crystal; space group; case; method; mean distance from Rh to its 8 nearest neighbours [Å]
RhNiY₂; Pmmn, #59; 2/2 SL; DFT (r2SCAN); 2.805